Computed values

1. Cd₃Cu₂P₁₀ (R3m, #160): GGA-PBEsol mean atomic volume 18.9 A^3/atom
2. Al₄NP₂As (R3m, #160): PET-OMat-S (machine-learned potential) mean atomic volume 18.7 A^3/atom